DFT results

We ran ωB97M-V/SMD//B3LYP-D4 on Ge–Si bond scission in aqueous GeH2(OH)-SiH3, a molecular model of SiGe, by H2O with the aid of NH3 (direct reaction in 1 M etchant without forming an adduct, 3 extra explicit solvent waters) (remark: this method missed its lab check) and found that its Gibbs energy of the reactant complex relative to the separated reactants (25 °C) is 24.3 kJ/mol, its Gibbs energy of the first transition state relative to the separated reactants (Ge-O forms, Ge-Si breaks and H transfer, 25 °C) is 125.4 kJ/mol, its Gibbs energy of the intermediate relative to the separated reactants (with the bond broken and a new group on the center, 25 °C) is 111.6 kJ/mol, its Gibbs energy of the second transition state relative to the separated reactants (H transfer, 25 °C) is 123.7 kJ/mol and its Gibbs energy of the product complex relative to the separated reactants (25 °C) is -1.8 kJ/mol. We ran ωB97M-V//ωB97X-D3(BJ) on the pre-reactive complex for gas-phase ligand exchange between AlH2F and BH3 to form AlH3 and BH2F (spin singlet) (remark: not checked against measurements) and found that its enthalpy at 298 K relative to the separated reactants is -157.0 kJ/mol. When Sn(N(CH3)2)4 + N2H4 → Sn(N(CH3)2)3(NH2NH) + HN(CH3)2 (gas phase) is calculated with transition-state theory with Eckart tunneling on r²SCAN-D4//ωB97X-D3(BJ) (remark: the same calculation in ωB97M-V missed its lab check on rates), the log10 of the rate constant in cm³ molecule⁻¹ s⁻¹ (100 °C, high-pressure limit) is -16.8, the log10 of the rate constant in cm³ molecule⁻¹ s⁻¹ (200 °C, high-pressure limit) is -16.3, the log10 of the rate constant in cm³ molecule⁻¹ s⁻¹ (300 °C, high-pressure limit) is -15.9 and the log10 of the rate constant in cm³ molecule⁻¹ s⁻¹ (400 °C, high-pressure limit) is -15.6. We ran PBEsol on r²SCAN geometries on chromium diffusing by the vacancy mechanism in tetragonal Al3Ru2 (I4/mmm) (Ru sublattice, paired with V_Ru, rich limits at the elemental references or the onset of spontaneous vacancy formation, other compounds not considered) (remark: the same calculation in r2SCAN missed its lab check; an upper bound; diffusion in real samples may be far faster) and found that its activation energy of diffusion with equilibrium vacancies (Ru-rich) is 5.51 eV and its activation energy of diffusion with equilibrium vacancies (Al-rich) is 3.83 eV. We ran transition-state theory on PBEsol with r²SCAN+rVV10's prefactor on a lone Bi adatom at a square-microfaceted A step on Re(0001) (remark: the same calculation in r2SCAN+rVV10 missed its lab check on barriers) and found that its rate per path of hopping along the step's foot (25 °C) is 1.8 s⁻¹, its rate per path of hopping along the step's foot (100 °C) is 500 s⁻¹, its rate per path of hopping along the step's foot (250 °C) is 300000 s⁻¹ and its rate per path of hopping along the step's foot (400 °C) is 1e+07 s⁻¹. We ran rev-vdW-DF2 on Al(C2H5)Cp adsorbed on Al-terminated NiAl(100) (remark: an adsorbate's ring lies on the surface, and has nearly left its metal) and found that its net Bader charge on the adsorbate is -2.30 e, its work function change on adsorption (one adsorbate per 1.0 nm²) is 0.15 eV and its highest harmonic wavenumber of the adsorbate is 2953 cm-1. We ran PBEsol ΔSCF on r²SCAN+rVV10 geometries on a C atom (in C4F6; bonded to 2 F and C, and to N of the surface; one of 2 alike) of reacted hexafluorobutadiene (turned into C4H4F6N2 (with H4N2 from the slab, on Si)) on silicon (100) surface (2×1) whose dimers each carry one hydrogen atom and one NH2 group, with all the groups on the same side of the row (surface concentration Γ = 0.85 nm⁻²) (remark: its lab check passed, but had no case like this; other products may be lower) and found that its core-level C 1s binding energy (from the vacuum level of the adsorbate-free surface, calibrated to one measured line) is 294.36 eV. When a Si atom (in Cl3Si; bonded to 3 Cl, and to S of the surface) of reacted SiCl4 (split into Cl3Si (on S and Zn) and Cl (on Zn)) on bare zinc-blende ZnS(110) (surface concentration Γ = 0.82 nm⁻²) is calculated with r²SCAN ΔSCF on r²SCAN+rVV10 geometries (remark: its lab check passed, but had no case like this; other products may be lower), the core-level Si 2p3/2 binding energy (from the vacuum level of the adsorbate-free surface, calibrated to one measured line) is 108.07 eV. We ran ωB97M-V/SMD//B3LYP-D4 on the F⁻/NH4⁺ etching of the Ge-H bond of the GeH(SiH3)2-H cluster (model for SiGe) in water (1 M pre-complexed etchant, +3 explicit H2O, direct reaction, no adduct formed) (remark: this method missed its lab check; ωB97M-V's barriers for Ge and SiGe are far above those from measured etch rates) and found that its gas-phase electronic part of the Gibbs energy barrier at 25 °C is 84.8 kJ/mol, its continuum solvation part of the Gibbs energy barrier at 25 °C is 20.3 kJ/mol, its zero-point part of the Gibbs energy barrier at 25 °C is -5.2 kJ/mol, its thermal enthalpy part of the Gibbs energy barrier at 25 °C is 3.6 kJ/mol and its entropic (-TΔS) part of the Gibbs energy barrier at 25 °C is 43.4 kJ/mol. When the gas-phase reaction Ta(CH3)3Cl2 + CH3SH → Ta(CH3S)(CH3)3Cl + HCl is calculated with PBE0-D3(BJ)//ωB97X-D3(BJ) (remark: the same calculation in ωB97M-V missed its lab check on activation energies), the activation enthalpy at 298 K (from separated reactants, singlet path) is 64.6 kJ/mol. When a Zn atom (bonded to 5 O; to 4 O without the defect; 3.96 Å from the defect) at an O vacancy (charge 0; the missing O was bonded to 1 In and 3 Zn; nearest metals Zn at 1.5 Å, Zn at 1.7 Å, Zn at 1.8 Å, In at 2.8 Å and In at 2.9 Å) in amorphous In-Zn oxide (In:Zn = 1:2) is calculated with r2SCAN meta-GGA (remark: such values missed their lab check; a learned potential made the glass), the quadrupole coupling C_Q of ⁶⁷Zn is -21.1 MHz and the field-gradient asymmetry η is 0.26. When the reaction Cu* + Cl* + iPrOH(g) → Cu vacancy + Cu(OiPr)(g) + HCl(g) at a top Cu atom (originally bonded to 3 Cl) on CuCl(110) (1.60 nm² supercell) is calculated with ωB97M-V//r²SCAN+rVV10 (remark: r2SCAN+rVV10 missed its lab check on which materials etch; the whole slab distorted, so it may not be the real surface), the overall reaction energy per atom removed is 4.17 eV. We ran rev-vdW-DF2 on Ti(N(CH3)2)3Cp adsorbed on Si-terminated C54-TiSi2(111) precovered with 8.8 Cl per nm² (supercell area of 1.82 nm²) (remark: this method missed its lab check on clean surfaces; may include a further rebuilding of the surface; it binds differently on the clean surface) and found that its change in adsorption energy from the clean surface (positive if weaker) is 0.47 eV. When hafnium substituting for yttrium neighboring nitrogen substituting for oxygen in cubic Y2O3 (charge +1, spin 1/2, on the Y site with 6 O at a mean 2.28 Å, about C1 symmetry, nucleus: Y with 5 O at 2.24 to 2.33 Å and 1 N at 2.40 Å, 2.4 Å from the atom with the most spin) is calculated with DD-PBE0 on HSE06 geometries, the net spin on the atom (in its Voronoi cell) is -0.003 electrons. When nitrogen substituting for oxygen neighboring a copper interstitial defect in sapphire (Al2O3) (charge +3, spin 3/2, about C1 symmetry, nucleus: O with 4 Al at 1.89 to 2.17 Å and 1 Cu at 1.93 Å, 2.75 Å from the atom with the most spin) is calculated with HSE06 hybrid DFT, the principal ¹⁷O hyperfine value (smallest in size) is -4.86 MHz, the principal ¹⁷O hyperfine value (middle in size) is -6.32 MHz, the principal ¹⁷O hyperfine value (largest in size) is -33.0 MHz and the core-polarization part of the isotropic ¹⁷O hyperfine coupling is 7.65 MHz. When Sn migration by the vacancy mechanism in rock-salt ZrN (Fm-3m) (path: the lowest for long-range travel, on Zr's site, paired with a vacancy of Zr) is calculated with RPBE (remark: not checked against measurements), the migration barrier is 3.50 eV. We ran PBEsol on HSE06 geometries on cadmium substituting for gallium neighboring zinc substituting for gallium in GaN (Q = 0, S = 1, ~C1) and found that its net spin on all the Cd atoms is 0.07 electrons, its net spin on all the Ga atoms is 0.02 electrons, its net spin on all the N atoms is 1.87 electrons and its net spin on all the Zn atoms is 0.05 electrons. We ran r2SCAN meta-GGA on decohesion at a (111) layer of sulfur atoms substituting for rhodium in cubic Rh (Fm-3m) (1 S per 4 primitive in-plane unit cells (planar density 4.0 × 10¹⁴ cm⁻²), electrically neutral cell, fracture plane between layers initially 2.19 Å apart) (remark: this method missed its lab check; r2SCAN probably overstates the clean faces' magnetism) and found that its change in the relaxed work of separation per S atom (its segregation energy from the crystal to the new surface, negative if it embrittles) is -1.69 eV and its relative change in the relaxed work of separation (from the pure crystal's) is -23.9 %. When gold diffusing by the vacancy mechanism in cubic ZrC (Fm-3m) (occupying the C lattice site, associated with a missing C atom) is calculated with r2SCAN meta-GGA, the magnetic moment of Au (in the lowest state) is 0 μB, the relaxation volume (in the lowest state) is 18.9 Å³, the shortest Au-Zr distance (in the lowest state) is 2.60 Å and the shortest Au-C distance (in the lowest state) is 3.33 Å. When the gas-phase dissociative ionization e⁻ + Si(NMe2)2(OiPr) → Si(NMe2)(OiPr) + NMe2⁺ (rearranged) + 2 e⁻ is calculated with B2GP-PLYP-D3(BJ)//ωB97X-D3(BJ) (remark: not checked against measurements), the thermochemical threshold energy at 0 K is 7.63 eV. We ran r2SCAN meta-GGA on a Ga atom (bonded to 5 O; 3.11 Å from the defect) at an O vacancy (charge 0; the missing O was bonded to 3 Ga; nearest metals Ga at 1.4 Å, Ga at 1.7 Å, Ga at 2.8 Å, Ga at 3.1 Å and Ga at 3.3 Å) in amorphous indium gallium oxide with an atomic In:Ga ratio of 1:5 (remark: such values missed their lab check; a learned potential made the glass; includes a lasting rearrangement of the glass) and found that its quadrupole coupling C_Q of ⁷¹Ga is 8.8 MHz and its field-gradient asymmetry η is 0.54. When Fe_4 cluster on the hydroxylated (-111) surface of monoclinic HfO2 with 2.3 nm⁻² terminal OH and 2.3 nm⁻² bridging OH (most favorable adsorption geometry found, cluster unreacted with the surface) is calculated with rev-vdW-DF2 (remark: the same calculation in r2SCAN+rVV10 missed its lab check), the binding energy per atom against isolated adatoms (positive if bound) is 1.22 eV, the energy per atom relative to the bulk metal is 2.00 eV, the binding energy per atom against free atoms (positive if bound) is 3.04 eV and the energy to split into adsorbed clusters of 2 and 2 atoms is 1.78 eV. We ran PBEsol with a finer k-mesh on r²SCAN+rVV10 geometries on a shorted Hf0.5Zr0.5O2-based FeCAP (Pca21 phase, (111) orientation) with Rh(111) electrodes (6 cation planes thick, ordered alloy, fcc Rh strained to fit the film, abrupt single-domain model, polarization counted from cubic fluorite, with 1/2 O removed and 1/2 N added for each outermost cation at its top interface, polarized away from the top interface) (remark: the same calculation in HSE06 missed its lab check) and found that its electron barrier (interface that the polarization points away from) is 1.62 eV, its electron barrier (interface that the polarization points toward) is 1.90 eV, its hole barrier (interface that the polarization points away from) is 2.40 eV and its hole barrier (interface that the polarization points toward) is 2.12 eV. When hydrogen interstitial (H_i) in amorphous In-Si oxide with In:Si = 14:1 (independent structural model 1 with 152 atoms) is calculated with HSE06 hybrid DFT (remark: a learned potential made the glass; the activation energy is too high, to judge by measurements on In-Ga-Zn oxides), the long-range migration barrier from the deepest site (charge +1) is 1.28 eV. When interstitially incorporated B in amorphous TiN (relaxation started from the biggest holes in the network, averaged over sites) is calculated with PBEsol on r²SCAN geometries (remark: not checked against measurements; a learned potential made the glass; an estimate, as the glass settled further at some sites), the solution energy (against bulk B) is 0.38 eV. When interstitial C in zinc-blende AlAs (F-43m) (in the lowest form on its migration path) is calculated with DFT (PBEsol) (remark: a rival form or path lies close; not checked against measurements), the relaxation volume (charge -2, Fermi level at the valence band top) is 0.5 Å³ and the relaxation volume (charge -2, Fermi level at the conduction band bottom) is 8.0 Å³. When Ti–O bond cleavage in Ti(OH)3-OTi(OH)3 (a cluster model of TiO2) by F⁻ in aqueous solution (explicit solvation by 6 further H2O, 1 mol dm⁻³ etchant, mechanism in which the metal first coordinates the new ligand) is calculated with ωB97M-V/C-PCM//B3LYP-D4 (remark: this method missed its lab check; the metal has fewer neighbors than in many solids, so may react far more easily than its film; the metal may hold too few waters; ωB97M-V's barriers on metals are below measured ones; forms with a further bridge, which can be much lower, were left out), the Gibbs energy barrier at 25 °C (largest rise from the reactants or any minimum reached first) is 37.6 kJ/mol and the log10 of the Eyring rate per bond in s⁻¹ (25 °C, 1 mol/L of etchant) is 6.2. We ran r2SCAN meta-GGA on an O atom (bonded to 2 In and 1 Ga; 3.42 Å from the defect) at an O vacancy (charge 0; the missing O was bonded to 3 In and 1 Ga; nearest metals In at 1.6 Å, In at 2.0 Å, Ga at 2.4 Å, In at 2.4 Å and In at 3.7 Å) in amorphous indium gallium oxide with an atomic In:Ga ratio of 1:1 (remark: such values missed their lab check; a learned potential made the glass) and found that its quadrupole coupling C_Q of ¹⁷O is 2.58 MHz and its field-gradient asymmetry η is 0.70. When the reaction O-H* + Mn(MeCp)(CO)3 → O-Mn(CO)3* + MeCpH (first ligand exchange) on α-cristobalite SiO2(101) with 4.9 Q3 silanols (single Si-OH) per nm² (1.63 nm² supercell) is calculated with ωB97M-V//r²SCAN+rVV10 (remark: r2SCAN+rVV10 missed its lab check on barriers; a higher saddle may lie on the way), the activation barrier (from the adsorbed state) is 2.40 eV, the transition-state energy (relative to the separated reactants) is 1.62 eV, the reverse barrier (from the adsorbed products) is 0.70 eV and the overall barrier (largest rise from any state to a later one, desorption included) is 2.44 eV. When boron substituting for carbon neighboring the carbon vacancy in 4H-SiC (P6_3mc) (both on k sites of C, spin moment 0 μB in charge state +1 and 1 μB in charge state 0) is calculated with HISS + one-dimensional multiphonon theory with HSE06 coupling (remark: the carrier changes its orbital on the way; such values missed their lab check badly, and real capture can be far faster), the direct multiphonon capture cross-section at 300 K (hole capture at charge 0) is 5.3e-22 cm². We ran PBEsol on rescaled r²SCAN geometries on an unsupported nanowire of diameter 1.69 nm with its axis along [100], made of cubic RhSi (P2_13) (wire stoichiometry Rh41Si41, 82 atoms in the 1D unit cell) (remark: not checked against measurements; partly reconstructed from the ideal cut) and found that its excess energy over the bulk crystal (0 K) is 0.374 eV/atom and its excess energy per nominal surface area (0 K) is 1.98 J/m². We ran r²SCAN+rVV10 on the band of the scissor of NH2 bonded to Si (mixed with the scissor of NH2 bonded to Hf; 3 modes per cell) at the reacting site before the step N-H* + N-Hf(NH2)3* → (N)2Hf(NH2)2* + NH3 (earlier: HfCl4 binds at N-H and loses Cl as HCl, then NH3 replaces the grafted group's Cl with NH2, releasing HCl (three times)) on (0001) face of beta-Si3N4 carrying 6.0 NH2 sites and 6.0 NH sites per nm² (1.5 nm² surface cell) (remark: not checked against measurements) and found that its infrared intensity (per cell, field normal to the surface) is 66 km/mol.